Computed values

| compound | symmetry | functional | surface energy [J/m²] |
|---|---|---|---|
| orthorhombic Sr4Mn3O10(113) surface | Cmce | r2SCAN+U | 1.1 |
| monoclinic Zn3Se2S(101) surface | Cc | r2SCAN+rVV10 | 0.6 |
| orthorhombic AsPO5(001) surface | P2_12_12_1 | r²SCAN | 0.8 |
| β-MoB(010) surface | - | r2SCAN+rVV10 | 3.2 |